Calculated properties

Formula; System; Theory; Remark; Result
baddeleyite-type HfO₂; scandium-copper pair (Sc_Hf–Cuᵢ), charge -1, spin 1/2, about C1 symmetry, nucleus: O with 1 Cu at 1.94 Å, 2 Hf at 2.09 to 2.13 Å and 1 Sc at 2.14 Å, 1.94 Å from the atom with the most spin; DD-PBE0 on HSE06 geometries; this charge is never the stable one; "isotropic ¹⁷O hyperfine coupling a -24.4 MHz; axial ¹⁷O hyperfine coupling b (A∥ = a + 2b) -11.3 MHz; quadrupole coupling eQVzz/h of ¹⁷O -2.20 MHz; net spin on the atom (in its Voronoi cell) 0.068 electrons"
monoclinic ZrO₂; nitrogen-scandium pair (NO–ScZr), charge -1, spin 1/2, on the O site with 4 Zr at a mean 2.21 Å, about C1 symmetry, nucleus: O with 3 Zr at 2.15 to 2.28 Å and 1 Sc at 2.20 Å, 2.69 Å from the atom with the most spin; HSE; this charge is never the stable one; "isotropic ¹⁷O hyperfine coupling a -14.1 MHz; axial ¹⁷O hyperfine coupling b (A∥ = a + 2b) -6.26 MHz; quadrupole coupling eQVzz/h of ¹⁷O -1.00 MHz; field-gradient asymmetry η 0.55; net spin on the atom (in its Voronoi cell) 0.035 electrons; net s spin on the atom (in its PAW sphere) 0.002 electrons"